Computed values

When Nb6Mo5Ru (Immm) is calculated with PBEsol, the lowest zone-center optical phonon frequency (negative if imaginary) is 138.1 1/cm.